crystal & symmetry & case & functional & remark & average volume per atom [A^3/atom] \\
\hline
FeIr4In3 & P4/mmm & -2.4% biaxial strain in the (001) plane & GAM & doubtful: it relaxed to a cell whose proportions differ from the given one's by over 8% & 16.4 \\